r2SCAN meta-GGA predicts that substitutional Sc on the Zn site (Sc_Zn) in wurtzite zinc oxide [P63mc] (q = +1) has a d_Sc–O (3 nearest O) of 1.99 Å, a Sc–O stretching force constant for the 3 nearest O neighbors of 10.7 eV/Å², a Sc–O distance (4th nearest O atom) of 2.01 Å and a Sc–O stretching force constant for the 4th nearest O atom of 9.8 eV/Å².